First-principles data

Crystal & Space group & Functional & Energy separation between the spin-up and spin-down valence band maxima [eV] & CBM offset between the two spin channels [eV] \\
\hline
TlCoGaF6 & C2 & r2SCAN+U & 0.51 & 0.44 \\
Tutton salt Rb$_{2}$Mn(SeO$_{4}$)$_{2}$·6H$_{2}$O & - & r2SCAN+U & 1.86 & 0.06 \\
K2VF6 & C2/m & r2SCAN+U & 2.74 & 0.71 \\
CoTi(PO$_{4}$)$_{2}$ & P1 & r2SCAN+U & 0.83 & 0.00 \\
Cs3MnI5 & I4/mcm & r2SCAN+U+rVV10 & 0.01 & 0.40 \\
Cs$_{3}$NpO$_{2}$Cl$_{4}$ & C2/c & r2SCAN+U & 1.08 & 0.18 \\
Rb3UF7 & No. 8 & r2SCAN+U & 3.46 & 0.86 \\
Na2CaNiF6 & P21/c & r2SCAN+U & 0.14 & 0.38 \\